- Ti₃Ag (Pm-3m, no. 221), (111) surface plane, 9.3 Å film: DFT-LDA E_vac − E_F 3.95 eV
- W2MoSi6 (C2/m), (100) surface, 15.6 Å film: DFT (PBEsol) E_vac − E_F 4.52 eV
- tantalum monoboride (TaB), (001) surface slab, about 8 Å thick, with W for the outermost Ta: RPBE E_vac − E_F 4.03 eV
- AuCu, (110) film, about 10 Å thick: DFT (PBE) E_vac − E_F 4.81 eV
- RuNiAl6 (P-6m2), (11-20) surface, 4.2 Å film: DFT-LDA E_vac − E_F 4.49 eV
- Ta₂VW₃ (Cmmm, no. 65), (010) surface plane, 9.0 Å film: DFT (PBEsol) E_vac − E_F 4.87 eV
- β-strontium disilicide (I4₁/amd, no. 141), (100) surface plane, 6.6 Å film: DFT (PBEsol) E_vac − E_F 3.48 eV
- indium monophosphide (InP), (110) surface slab, about 8 Å thick, with Al for the outermost In: DFT (PBE) E_vac − E_F 5.04 eV
- LaAu (Cmcm, no. 63), (010) surface plane, 17.0 Å film: vdW-DF E_vac − E_F 2.07 eV
- L12 PtFe₃, (111) surface plane, 6.5 Å film: DFT (PBEsol) E_vac − E_F 4.81 eV
- Hf₂CN (P4/mmm, no. 123), (110) surface plane, 6.8 Å film: DFT (PBEsol) E_vac − E_F 2.91 eV
- gold (Au), (111) surface slab, about 12 Å thick, with Ag for the outermost Au: DFT (PBE) E_vac − E_F 4.56 eV
- hcp elemental ruthenium, (10-10) surface plane, 9.4 Å film: PW91 E_vac − E_F 4.90 eV; vs lab value: work function = 4.6 eV (single crystal, (10-10) face, recommended from several methods)
- Ta₂AsP (P-6m2, no. 187), (11-20) surface plane, 5.0 Å film: revPBE E_vac − E_F 4.20 eV
- NiCu (C2/m, no. 12), (110) surface plane, 9.6 Å film: DFT (PBE) E_vac − E_F 4.43 eV
- PbSi₄C₄Sn (R3m, no. 160), isolated sheet, 1 layer: rev-vdW-DF2 (remark: doubtful) E_vac − E_F 4.85 eV